Task: estimate the PET-OMat-S (machine-learned potential) result for Zr3CuGa5 in P-62m.
Answer: compression modulus 105 GPa

Task: estimate the SevenNet-l3i5 (machine-learned potential) result for BaMgTeSe in Pm.
Answer: compression modulus 36 GPa

Task: estimate the DFT (LDA) result for MgTaNi2 in Fm-3m.
Answer: compression modulus 186 GPa

Q: What does PET-OMat-S (machine-learned potential) give for PbSi8C in R3m?
A: The compression modulus is 76 GPa.